r²SCAN+rVV10 gives a Sn atom (in C4H13N2OSn; bonded to O and 2 N, and to 2 O of the surface) of the adsorbed product of the step O-Sn(NMe2)3* + H2O → O-Sn(NMe2)2(OH)* + HNMe2 (earlier: Sn(NMe2)4 binds at O-H and loses NMe2 as HNMe2) on hydroxylated bixbyite In2O3(111), with 3.4 bridging OH per nm² (coverage 0.56 per nm²) (remark: the product may have lower forms) a bond length Sn-O of 2.02 Å, a shortest bond length Sn-N of 2.12 Å, a longest bond length Sn-N of 2.14 Å, a shortest bond length Sn-O (to the surface) of 1.96 Å, a longest bond length Sn-O (to the surface) of 2.18 Å and a height above the adsorbate-free surface's top heavy atom of 1.4 Å.